DFT results

## substitutional N on the Si site 2.3 Å below the Mo/Si-terminated (110) surface of tetragonal MoSi2, N relaxes off the site
r2SCAN+rVV10 on rescaled rev-vdW-DF2 geometries results
remark: the same calculation in rev-vdW-DF2 missed its lab check on pure metals
reaction energy of N-for-Si substitution by NH3 gas, with 3/2 H2(g) and solid Si as by-products: 3.84 eV
segregation energy E_seg with respect to the same type of site at a depth of 4.5 Å (negative if this site is favoured): -0.38 eV